DFT results

When Ba2ZnTe2F2 (space group P-4m2, No. 115) is calculated with r2SCAN+rVV10 and r2SCAN, the wavenumber ν̃ of the most intense IR line is 207 1/cm, the integrated intensity of the strongest infrared absorption band is 601 km/mol, the total integrated IR intensity is 1813 km/mol and the highest polar longitudinal optical phonon frequency is 331 1/cm. When Cu2SO4 (space group C2/c, No. 15) is calculated with r2SCAN, the wavenumber ν̃ of the most intense IR line is 1051 1/cm, the integrated intensity of the strongest infrared absorption band is 1183 km/mol, the total integrated IR intensity is 2985 km/mol and the highest polar longitudinal optical phonon frequency is 1145 1/cm. When layered perovskite Na2La2Ti3O10 is calculated with r2SCAN, the wavenumber ν̃ of the most intense IR line is 62 1/cm, the integrated intensity of the strongest infrared absorption band is 4276 km/mol, the total integrated IR intensity is 22543 km/mol and the highest polar longitudinal optical phonon frequency is 922 1/cm. When InGa3As4 (space group P-43m) is calculated with r2SCAN+rVV10 and r2SCAN, the wavenumber ν̃ of the most intense IR line is 255 1/cm, the integrated intensity of the strongest infrared absorption band is 1425 km/mol, the total integrated IR intensity is 1583 km/mol and the highest polar longitudinal optical phonon frequency is 276 1/cm. We ran r2SCAN on CsTi3O(PO4)(P2O7)2 (space group Cm, No. 8) and found that its wavenumber ν̃ of the most intense IR line is 1060 1/cm, its integrated intensity of the strongest infrared absorption band is 4535 km/mol, its total integrated IR intensity is 40541 km/mol and its highest polar longitudinal optical phonon frequency is 1266 1/cm. We ran r2SCAN and HSE06 on FeAl2 (space group Fddd, No. 70) and found that its wavenumber ν̃ of the most intense IR line is 264 1/cm, its integrated intensity of the strongest infrared absorption band is 1216 km/mol, its total integrated IR intensity is 3482 km/mol and its highest polar longitudinal optical phonon frequency is 413 1/cm. When SrSi7N10 (space group Pc, No. 7) is calculated with r2SCAN, the wavenumber ν̃ of the most intense IR line is 941 1/cm, the integrated intensity of the strongest infrared absorption band is 2272 km/mol, the total integrated IR intensity is 22240 km/mol and the highest polar longitudinal optical phonon frequency is 1218 1/cm. We ran r2SCAN on perovskite YScO3 and found that its wavenumber ν̃ of the most intense IR line is 388 1/cm, its integrated intensity of the strongest infrared absorption band is 629 km/mol, its total integrated IR intensity is 5291 km/mol and its highest polar longitudinal optical phonon frequency is 705 1/cm. We ran r2SCAN on CaYCuSe3 (space group Cmcm, No. 63) and found that its wavenumber ν̃ of the most intense IR line is 167 1/cm, its integrated intensity of the strongest infrared absorption band is 596 km/mol, its total integrated IR intensity is 1738 km/mol and its highest polar longitudinal optical phonon frequency is 243 1/cm. When SrCaCuO3 (space group Imm2) is calculated with r2SCAN and HSE06, the wavenumber ν̃ of the most intense IR line is 399 1/cm, the integrated intensity of the strongest infrared absorption band is 579 km/mol, the total integrated IR intensity is 3425 km/mol and the highest polar longitudinal optical phonon frequency is 660 1/cm. We ran r2SCAN+rVV10 and r2SCAN on CsBr3 (space group Pnma, No. 62) and found that its wavenumber ν̃ of the most intense IR line is 210 1/cm, its integrated intensity of the strongest infrared absorption band is 90.1 km/mol, its total integrated IR intensity is 314 km/mol and its highest polar longitudinal optical phonon frequency is 230 1/cm. When vacancy-ordered double perovskite Rb2TeCl6 (space group Fm-3m) is calculated with r2SCAN+rVV10 and r2SCAN, the wavenumber ν̃ of the most intense IR line is 251 1/cm, the integrated intensity of the strongest infrared absorption band is 1416 km/mol, the total integrated IR intensity is 1583 km/mol and the highest polar longitudinal optical phonon frequency is 302 1/cm. When Sr4Al6O12Te sodalite is calculated with r2SCAN, the wavenumber ν̃ of the most intense IR line is 877 1/cm, the integrated intensity of the strongest infrared absorption band is 6794 km/mol, the total integrated IR intensity is 13048 km/mol and the highest polar longitudinal optical phonon frequency is 937 1/cm. When Ca2CuZn2P3 (space group P63/mmc, No. 194) is calculated with r2SCAN, the wavenumber ν̃ of the most intense IR line is 272 1/cm, the integrated intensity of the strongest infrared absorption band is 1617 km/mol, the total integrated IR intensity is 3675 km/mol and the highest polar longitudinal optical phonon frequency is 335 1/cm. We ran r2SCAN+U and HSE06 on Sr2YCu2FeO7 (space group Ima2) and found that its wavenumber ν̃ of the most intense IR line is 610 1/cm, its integrated intensity of the strongest infrared absorption band is 967 km/mol, its total integrated IR intensity is 8407 km/mol and its highest polar longitudinal optical phonon frequency is 708 1/cm. When Tb3ONSe2 (space group C2/m, No. 12) is calculated with r2SCAN, the wavenumber ν̃ of the most intense IR line is 361 1/cm, the integrated intensity of the strongest infrared absorption band is 1339 km/mol, the total integrated IR intensity is 5532 km/mol and the highest polar longitudinal optical phonon frequency is 672 1/cm.